Computed values

amorphous InGaZnO4, O atom (bonded to 1 In, 1 Ga and 1 Zn; 2.73 Å from the defect) at interstitial H (charge -1; as H on metal; nearest metals Zn at 1.6 Å, In at 2.0 Å, Zn at 2.5 Å, Zn at 2.5 Å and Ga at 3.0 Å)
functional: DFT (r2SCAN)
remark: such values missed their lab check; a learned potential made the glass; usually not the lowest form at this charge; the sign means little, as η is near 1
nuclear quadrupole coupling constant C_Q of ¹⁷O: -4.59 MHz
asymmetry η_Q of the quadrupole coupling tensor: 0.92